Computed values

DD-PBE0 on HSE06 geometries predicts that an oxygen–magnesium divacancy in MgO (charge -1, spin 1/2, about C4v symmetry, nucleus: Mg with 5 O at 2.02 to 2.14 Å, 3.12 Å from the atom with the most spin, mean of 4 alike) has a quadrupole coupling eQVzz/h of ²⁵Mg of 7.69 MHz and a net spin on the atom (in its Voronoi cell) of 0.142 electrons.